{"compound": "SrAgIn2", "space_group": "R3m", "method": "PET-OMAD-S (machine-learned potential)", "ΔE_f [eV per atom]": -0.30}